Computed values

near-interfacial V_O in an amorphous Al<sub>2</sub>O<sub>3</sub>/InGa<sub>3</sub>Zn<sub>2</sub>O<sub>8</sub> bilayer, both layers amorphous (3.0 Å into the amorphous Al2O3 from interface 1, at a site bonded to 3 Al) was studied in r²SCAN (remark: one site in one model; one charge is only metastable; the same calculation in HSE06 missed its lab check), where its ε(+1/0) − E<sub>VBM</sub>, a-InGa<sub>3</sub>Zn<sub>2</sub>O<sub>8</sub> equals 1.90 eV. missing O atom with 2 H atoms added, near the boundary of amorphous HfO<sub>2</sub> on amorphous InGa<sub>3</sub>Zn<sub>2</sub>O<sub>8</sub> (2.5 Å into the amorphous InGa3Zn2O8 from interface 1) was studied in HSE06 (remark: one site in one model; one charge is only metastable; the glass itself may hold the carrier; this method missed its lab check), where its ε(+1/0) − E<sub>VBM</sub>, a-InGa<sub>3</sub>Zn<sub>2</sub>O<sub>8</sub> equals 3.05 eV.